{"compound": "Hf2ZrSnO8", "space_group": "No. 8", "method": "optB88-vdW", "HfZrO4–HfSnO4 mixing energy (C2/m endmembers as reference) [meV atom⁻¹]": 3.192}